Task: estimate the r²SCAN+rVV10 result for Y2HgTe4 in Fd-3m.
Answer: ΔH_f -1.2 eV atom⁻¹

Q: What does r²SCAN+rVV10 give for Sr2MgIn3 in Fmmm (remark: 61% if the elements aren't told apart)?
A: The Wulff area ratio A_{hkl}/A_total for the dominant form is 39 %.

Task: estimate the r²SCAN result for Cu2InAlSe2S2 in P1.
Answer: shear modulus 29 GPa and Young's modulus E 77 GPa

Task: estimate the r²SCAN result for the (20-21) surface of TaMo5HTe6I2 in P31.
Answer: specific surface energy 0.3 J/m^2

Q: What does the study of a defect (r²SCAN, against HSE06's band edges) give for a vanadium dopant on a Be site in BeSi2CN2 in Cm?
A: The defect formation enthalpy at mid-gap E_F under the growth conditions most favourable to the defect is 1.91 eV.

Task: estimate the r²SCAN+rVV10 result for GdSAt in Pmmn.
Answer: largest atomic magnetic moment 6.97 μB, magnetization 0.00 T and magnetic energy difference ΔE = E_other − E_FM (lowest-energy other order) -3 meV per magnetic atom

Q: What does r²SCAN give for the (111) surface of PtCu in Fd-3m (slab: large)?
A: The H2O adsorption energy (r2SCAN) is -0.41 eV, the NH3 adsorption energy (r2SCAN) is -0.98 eV and the adsorption energy of H2O relative to that of NH3 at the r²SCAN level is 0.58 eV.

Q: What does r²SCAN+rVV10 give for Pb11In6SnTe12I6 in Cm?
A: The mass density is 7.18 g/cc, the energy relative to the most stable decomposition products is 55 meV per atom and the atomization energy per atom is 3.01 eV atom⁻¹.

Q: What does r²SCAN give for a (10-1)-oriented surface of Sr2PrSbO6 in P2_1/c?
A: The H adsorption energy at an anion site is -0.45 eV.

Task: estimate the PBEsol result for the (100) surface of CaScHf3N5 in C2/m.
Answer: specific surface energy 1.1 J/m^2

Q: What does r²SCAN give for a (11-20)-oriented surface of Be3BN3 in R3m?
A: The specific surface energy is 1.6 J/m^2.

Q: What does r²SCAN give for Sc5AsS6 in P1?
A: The ΔH_f is -2.1 eV atom⁻¹.